First-principles data

| Crystal | System | Functional | Remark | Result |
|---|---|---|---|---|
| the reaction Ti(C2H5)F3* → TiF3* + C2H5* on Al-terminated γ-TiAl(110) | - | RPBE//rev-vdW-DF2 | - | activation energy from the adsorbed reactant 0.97 eV |
| CH3OH(a) → CH2OH(a) + H(a) on the Mo(111) facet | - | r2SCAN+rVV10//rev-vdW-DF2 | the same calculation in rev-vdW-DF2 missed its lab check | activation energy from the adsorbed reactant 0.86 eV; apparent activation energy relative to the gas-phase reactant -0.17 eV |
| CH2CHC(a) → CHCHC(a) + H(a) on the Rh(111) facet | - | optB88-vdW//rev-vdW-DF2 | the same calculation in rev-vdW-DF2 missed its lab check | activation energy from the adsorbed reactant 0.66 eV |
| C6* chain scission to 2 CCC* on Ir(211) | chain-C6: a chain of bare carbon atoms | optB88-vdW//rev-vdW-DF2 | the same calculation in rev-vdW-DF2 missed its lab check; a much lower path may exist | activation energy from the adsorbed reactant 1.82 eV |
| splitting of Al(CH3)3* into Al(CH3)2* and CH3* on the (0001) face of ruthenium with preadsorbed aluminum at 13.8 × 10¹⁴ cm⁻² | cell cross-section 1.02 nm^2 | rev-vdW-DF2 | this method missed its lab check on clean surfaces' barriers; an adsorbed state may be short-lived; the surface itself rearranges | activation energy from the adsorbed reactant 0.11 eV |
| SiHBr3* decomposition to SiBr3* + H* on the Si termination of C49-TiSi2(021) in the a < c < b cell setting | - | RPBE//rev-vdW-DF2 | the reactant is unbound in this method, so this means little | activation energy from the adsorbed reactant 0.42 eV |
| Rh(CH2CCH2)(CO)2 dissociation into Rh(CO)2 and CH2CCH2 on the Si-terminated (011) surface of MnP-type RhSi (lattice axes b < a < c) | - | rev-vdW-DF2 | this method missed its lab check | activation energy from the adsorbed reactant 0.98 eV |
| SiClN(CH3)2* dissociation to N(CH3)2* + SiCl* on Si-terminated MoSi2(112) (tetragonal phase) | - | RPBE//rev-vdW-DF2 | - | activation energy from the adsorbed reactant 0.11 eV |
| N loss from adsorbed NH2N to give NH2* and N* on β-Mo2N(001) with Mo/N termination | - | r2SCAN+rVV10//rev-vdW-DF2 | the same calculation in rev-vdW-DF2 missed its lab check | activation energy from the adsorbed reactant 0.27 eV |
| AlH(CH3CH(CH3)O)* decomposition to AlH* and CH3CH(CH3)O* on the aluminum-terminated (110) surface of Al3Ti | - | optB88-vdW//rev-vdW-DF2 | the same calculation in rev-vdW-DF2 missed its lab check; the saddle has no imaginary mode on a rigid slab | activation energy from the adsorbed reactant 0.54 eV |